Calculated properties

Rh5Y4Mg (space group P4/mmm), titanium incorporated on the yttrium sublattice (Ti_Y) (14-fold site), sublattice concentration 1/16 by GGA-PBEsol → substitutional energy 0.32 eV
PdSnSe4 (space group C2/m), As substituting for Se (next to 2 Pd and 1 Sn), 1 in 24 by r2SCAN+D3(BJ) → a-axis length 11.47 angstrom, cell parameter along the b axis 3.802 angstrom, c 6.486 angstrom, average distance from the impurity site to the 3 nearest atoms 2.557 angstrom, volumetric strain based on volume per atom -0.558 %